With DFT (PBEsol), we obtain for PbGe7 (P3m1, No. 156) (at 3 GPa) a cell volume per atom of 23.7 A^3/atom. Calculations on TaSi6C7 (R3m, No. 160) with PET-OMat-S (machine-learned potential) yield a cell volume per atom of 11.0 A^3/atom.